Simulation summary

Task: estimate the DFT-r2SCAN result for Au4LaSr3 (Im-3m).
Answer: wavelength at the reflectance minimum 460 nm and reflectivity at the dip 9 %

Q: What does r²SCAN+rVV10 give for CuTlSbSe3 (P21/m)?
A: The ⟨q_Bader⟩(Tl) is 0.57 e, the ⟨q_Bader⟩(Cu) is 0.39 e, the ⟨q_Bader⟩(Sb) is 1.08 e and the ⟨q_Bader⟩(Se) is -0.68 e.

Q: What does r²SCAN+U give for PuLiNaCl6 (P-31c)?
A: The on-site magnetic moment m_Pu is 3.86 μ_B.

Task: estimate the r²SCAN+rVV10 result for PaCs3Se4 (Cmmm).
Answer: ⟨q_Bader⟩(Cs) 0.78 e, ⟨q_Bader⟩(Pa) 2.18 e and ⟨q_Bader⟩(Se) -1.13 e

Q: What does DFT-r2SCAN give for Pt8Ni2Co (C2/m)?
A: The mean Bader basin volume V_Bader of Co is 9.7 Å³, the mean Bader basin volume V_Bader of Ni is 10.0 Å³ and the mean Bader basin volume V_Bader of Pt is 15.9 Å³.

Q: What does DFT-r2SCAN give for η-carbide Fe2W4C?
A: The n(W 5d) per atom summed over filled states is 5.0, the barycentre of the filled part of the W 5d band referenced to the Fermi energy is -3.38 eV, the n(Fe 3d) per atom summed over filled states is 6.7, the barycentre of the filled part of the Fe 3d band referenced to the Fermi energy is -2.92 eV, the n(C 2p) per atom summed over filled states is 3.3 and the barycentre of the filled part of the C 2p band referenced to the Fermi energy is -5.72 eV.

Task: estimate the DFT-HSE06 result for Ir6La4O19 (I23).
Answer: calculated lowest direct bandgap 0.74 eV

Q: What does DFT-r2SCAN give for BaCu2GeS4 (I-42m)?
A: The ⟨q_Bader⟩(Ba) is 1.49 e, the ⟨q_Bader⟩(Cu) is 0.51 e, the ⟨q_Bader⟩(Ge) is 1.40 e and the ⟨q_Bader⟩(S) is -0.98 e.

Task: estimate the DFT-r2SCAN result for InNiMg (Pnma).
Answer: ⟨q_Bader⟩(Mg) 1.52 e, ⟨q_Bader⟩(Ni) -1.13 e and ⟨q_Bader⟩(In) -0.39 e

Q: What does r²SCAN+U+rVV10 give for Fe2BaCsBr8 (P1)?
A: The n(Br 4p) per atom summed over filled states is 5.6 and the mean energy of the filled bromine 4p states measured from the valence band edge is -2.34 eV.

Task: estimate the DFT-r2SCAN result for C15 Ir2Zr.
Answer: unscreened Drude plasma frequency ħω_p 4.86 eV, ħω of the lowest plasmon 15.75 eV, −Re(ε)/Im(ε) at a wavelength of 633 nm 0.05, solar absorptance α_s (opaque) 34 %, T_lum (film thickness 10 nm) 9 % and average imaginary part of the interband relative permittivity (800–2500 nm) 43

Task: estimate the r²SCAN+rVV10 result for La3GeTe2 (C2/c).
Answer: Drude plasma energy ħΩ_p 3.14 eV, root-mean-square Fermi velocity 5.83 ×10⁵ m/s, product of resistivity and mean free path 29.6 ×10⁻¹⁶ Ω m², lowest plasma frequency ω_p 3.04 eV, largest intraband plasma frequency 3.30 eV and ρ × λ (best axis) 26.7 ×10⁻¹⁶ Ω m²

Q: What does r²SCAN+U+rVV10 give for FeNaBr4 (P-42c)?
A: The E_f is -1.0 eV per atom.

Task: estimate the DFT-HSE06 result for RuHgCsBr6 (C2).
Answer: calculated lowest direct bandgap 1.79 eV

Q: What does r²SCAN+rVV10 give for MnMg3Se4 (Pmn21)?
A: The energy above the convex hull is 29 meV per atom, the crystal binding energy relative to isolated atoms is 3.77 eV per atom and the density is 3.57 g/cm³.

Q: What does r²SCAN+rVV10 shifted to the HSE06 gap give for TlIO2Cl2 (Cmcm)?
A: The refractive index n along [100] at λ = 589 nm is 2.95, the refractive index at 589 nm for light polarized along b is 1.93 and the real part of the refractive index for E ∥ c at 589 nm is 2.26.

Task: estimate the DFT-r2SCAN result for CuTaGe2 (P4/nmm).
Answer: ⟨q_Bader⟩(Ta) 1.16 e, ⟨q_Bader⟩(Cu) -0.08 e and ⟨q_Bader⟩(Ge) -0.54 e

Task: estimate the DFT-r2SCAN result for ZrPbF6 (Cmme).
Answer: EFG tensor eigenvalue V_zz for Pb 8.39 ×10²¹ V/m², EFG asymmetry parameter η at the Pb site 0.07, EFG tensor eigenvalue V_zz for Zr 6.56 ×10²¹ V/m², EFG asymmetry parameter η at the Zr site 0.48, Zr quadrupolar coupling constant C_Q (absolute value) 27.9 MHz and Zr NQR frequency ν_NQR (highest line) 8.04 MHz

Task: estimate the DFT-r2SCAN result for MgCu4P3 (P4/mmm).
Answer: ⟨q_Bader⟩(Mg) 1.69 e, ⟨q_Bader⟩(Cu) 0.24 e and ⟨q_Bader⟩(P) -0.88 e

Q: What does DFT-r2SCAN give for NiAgZn6 (P4/mmm)?
A: The CIE 1976 lightness is 85, the redness (a*) is -1, the CIELAB b* (+ yellow, − blue) is 2 and the C*_ab is 2.

Q: What does DFT-r2SCAN give for Sc2CoAl3 (P63/mmc)?
A: The Fermi-level DOS projected onto Sc 3d orbitals (per eV per Sc atom) is 0.30, the Fermi-level DOS projected onto Co 3d orbitals (per eV per Co atom) is 0.32 and the Fermi-level DOS projected onto Al 3p orbitals (per eV per Al atom) is 0.098.

Task: estimate the r²SCAN+rVV10 result for ordered Cs0.5K0.5CdSb (P-3m1).
Answer: shear modulus μ 17.0 GPa, Young modulus 41.5 GPa, Poisson ratio 0.22, density 4.86 g/cm³, incompressibility K 20.4 GPa and A^U 1.4

Task: estimate the DFT-r2SCAN result for PdHgCsF5 (Imma).
Answer: m_e* (DOS) 1.5 m_0, effective density of states for electrons at T = 300 K 4.6e+19 cm⁻³, energy separation between the two lowest conduction bands 0.07 eV, effective mass (holes) 1.6 m_0, hole density-of-states effective mass 3.9 m_0 and valence-band effective DOS at 300 K 2e+20 cm⁻³

Task: estimate the DFT-r2SCAN result for CuHf4P (P4/mcc).
Answer: shear modulus μ 59.4 GPa, Young modulus 156 GPa, Poisson ratio 0.32, density 12.4 g/cm³, incompressibility K 142 GPa and A^U 0.19

Q: What does r²SCAN+U give for SrCoCmO4 (I4mm)?
A: The m_e* in the ab plane is 0.54 m_0.

Task: estimate the r²SCAN+U result for Mg30NiCoO32 (P4/mmm).
Answer: ⟨q_Bader⟩(Mg) 1.74 e, ⟨q_Bader⟩(Ni) 1.25 e, ⟨q_Bader⟩(Co) 1.32 e and ⟨q_Bader⟩(O) -1.72 e

Q: What does DFT-r2SCAN give for TbAsSe (Pnma)?
A: The single-crystal elastic constant C11 is 142 GPa, the single-crystal elastic constant C12 is 41.3 GPa, the single-crystal elastic constant C13 is 43.2 GPa, the single-crystal elastic constant C22 is 162 GPa, the single-crystal elastic constant C23 is 52.8 GPa and the single-crystal elastic constant C33 is 148 GPa.

Task: estimate the DFT-r2SCAN result for Gd6Co2Al (Immm).
Answer: ⟨q_Bader⟩(Gd) 0.87 e, ⟨q_Bader⟩(Co) -1.67 e and ⟨q_Bader⟩(Al) -1.86 e

Task: estimate the DFT-r2SCAN result for SnZn6Y12 (Im-3).
Answer: shear modulus μ 17.8 GPa, Young modulus 48.2 GPa, Poisson ratio 0.35, density 5.19 g/cm³, incompressibility K 54.1 GPa and A^U 0.91

Task: estimate the r²SCAN+rVV10 result for BiRbFr2Cl6 (P21/c).
Answer: energy above the convex hull 13 meV per atom, density 4.28 g/cm³ and formation energy E_f calculated with spin–orbit coupling (SOC) -1.875 eV per atom

Q: What does DFT-r2SCAN give for Ni5GeSb (P4/mmm)?
A: The interband contribution to ε_2 at 0.5 eV is 48, the interband contribution to ε_2 at 0.75 eV is 61, the interband contribution to ε_2 at 1 eV is 58, the interband contribution to ε_2 at 1.25 eV is 48, the interband contribution to ε_2 at 1.5 eV is 32 and the interband contribution to ε_2 at 2 eV is 18.

Q: What does DFT-r2SCAN give for Mg5InSn4 (P4/mmm)?
A: The volume per atom is 24 Å³ per atom.